DFT results

the reaction COH* → OH* + C* on Mo(321) / r2SCAN+rVV10//rev-vdW-DF2 (remark: the same calculation in rev-vdW-DF2 missed its lab check) / reaction barrier measured from the adsorbed reactant: 0.34 eV
the reaction Ru(Me-amd)2(CO)2* → Ru(Me-amd)(CO)2* + Me-amd* on Ru(10-11), Me-amd: N,N'-dimethylacetamidinate / RPBE//rev-vdW-DF2 (remark: a lower path, on which other bonds change too, may exist) / reaction barrier measured from the adsorbed reactant: 0.18 eV / energy of the activated complex relative to the reactant in the gas phase: -1.11 eV